Calculated properties

* monoclinic HfO2 (P21/c, monoclinic), nearest-neighbor S_O–F_O pair, charge 0, spin 1/2, on the O site with 3 Hf at a mean 2.08 Å and the O site with 3 Hf at a mean 2.08 Å, about C1 symmetry, nucleus: Hf with 7 O at 2.05 to 2.26 Å, 3.17 Å from the atom with the most spin: r2SCAN on HSE06 geometries (remark: hardly checked against measurements for such a metal; this charge is never the stable one; the orbital term is left out, and may be large; the isotropic part lacks core polarization) ¹⁷⁷Hf Fermi contact hyperfine interaction -26.2 MHz, axial part (A∥ − A_iso)/2 of the ¹⁷⁷Hf hyperfine tensor 4.27 MHz
* HfZrO4 (Pc), C on O's site next to Y on Zr's site, polar orthorhombic phase, Hf and Zr in alternate (001) planes, charge +2, spin 1/2, on the O site with 2 Hf and 2 Zr at a mean 2.19 Å, about C1 symmetry, nucleus: Hf with 7 O at 2.03 to 2.27 Å, 3.23 Å from the atom with the most spin: PBEsol on HSE06 geometries (remark: the isotropic part lacks core polarization) ¹⁷⁷Hf Fermi contact hyperfine interaction 32.8 MHz, axial part (A∥ − A_iso)/2 of the ¹⁷⁷Hf hyperfine tensor 2.10 MHz